Compound & Symmetry & Theory & Remark & Incompressibility [GPa] \\
\hline
FeIr2 & C2/m & MACE-MPA-0 (machine-learned potential) & not the ground state & 255 \\
Hf3W3C4Si2 & P3m1 & HSE06 hybrid DFT & - & 237 \\
PbHgO3 & R-3 & MACE-MPA-0 (machine-learned potential) & - & 93 \\
Ti3Ir & Immm & DFT (PBEsol) & - & 174 \\